Simulation summary

ZrNiCuAl (F-43m), (110) surface, 8.6 Å film
functional: vdW-DF-cx
calculated energy band gap: 0.0 eV

CaNbO3 (11-20) surface (R3c), t_film = 11.1 Å
functional: BEEF-vdW
average DOS within approximately ±0.2 eV of the Fermi level: 0.373 states/eV per atom

MnFePtNi (Imm2), neutral platinum monovacancy, 32 atoms per supercell, pure elements as reference
functional: OFR2
remark: doubtful: it includes the strain energy of another functional's geometry
E_form: 2.2 eV

AgAu3Sn (Cm)
functional: PET-OMat-S (machine-learned potential)
VRH shear modulus G: 13.64 GPa
E_Hill: 39.07 GPa
mixing energy relative to Ag4Sn and Au4Sn in the I4/m structure: -27.19 meV/atom
Hill-averaged Poisson ratio: 0.432
longitudinal sound velocity v_l (polycrystalline): 2.830 km s⁻¹
polycrystalline transverse sound velocity: 0.981 km s⁻¹

Ta3AlC2 (P6_3/mmc)
functional: HSEsol
average DOS within approximately ±0.4 eV of the Fermi level: 0.121 states/eV per atom

Al2BAs3 (I-4m2), neutral aluminum monovacancy, periodic cell with 30 atoms
functional: HSE06
calculated E_gap (HOMO-LUMO): 0.000 eV

WRhPt14 (P4/mmm), neutral tungsten-on-platinum antisite defect (site 2 of 5), periodic cell with 32 atoms
functional: PBEsol+DMFT
largest long-lived d-shell local moment in the paramagnetic state: 0.275 μ_B
max. instantaneous d moment: 1.296 μ_B

Sc4InAlN6 (P3m1), carbon replacing nitrogen (site 1 of 6), sublattice concentration 1/24
functional: HSE06
remark: doubtful: it includes the strain energy of another functional's geometry
substitutional energy: 4.5 eV

Ga3N2P (010) surface (Cmc2_1), t_film = 8.8 Å
functional: HSE06
mean NN distance: 1.962 angstrom
slab thickness between the outermost nuclei: 7.484 angstrom
shortest interatomic distance: 1.811 angstrom

Ca6Cu2PdAu3 (Cmmm)
functional: PBEsol
formation enthalpy: -0.5 eV/atom

Nb2MoCo (110) surface (Fm-3m), t_film = 8.8 Å
functional: r²SCAN
remark: doubtful
workfunction: 4.4 eV

CdHg3ZnSe5 (Imm2), (010) surface, 8.5 Å film
functional: SG4
conduction band minimum below the vacuum level: 4.5 eV

TiWAl6 (C2/m), hafnium replacing titanium, sublattice concentration 1/6
functional: vdW-DF-cx
average DOS within approximately ±0.4 eV of the Fermi level: 0.311 states/eV per atom

Cu6InSn (P-6m2), (11-20) surface, 13.6 Å film
functional: r²SCAN
workfunction: 4.4 eV

Ti2Mo3S10 (Cm)
functional: r²SCAN
average DOS within approximately ±0.4 eV of the Fermi level: 0.298 states/eV per atom

Pd2S3 (Pmmn), freestanding sheet, 2 ML
functional: HSE06+D3
ionization potential (IP): 5.7 eV